At the r2SCAN+U shifted to the HSE06 gap level, Sr2VMoO6 in Cmmm shows a long-wavelength index of refraction of 3.04, an optical dielectric constant of 9.23, a real refractive index (589 nm) of 2.51, a static electronic birefringence of 0.854, an optical anisotropy Δn (589 nm) of 2.153 and a direct absorption edge (α = 1 μm⁻¹) of 1.13 eV.

According to HSE06, RhO(OH) in Pmn21 has a calculated VBM–CBM gap of 2.80 eV.

At the r2SCAN shifted to the HSE06 gap level, CuP₃O₉ in P2₁2₁2₁ shows a n (E ∥ a, λ = 589 nm) of 2.12, an index of refraction along b at a wavelength of 589 nm of 2.11 and a refractive index for 589 nm light polarised parallel to the c-axis of 2.05.

At the r2SCAN level, Mo₃As₇ in Im3̄m shows a calculated VBM–CBM gap of 0.00 eV.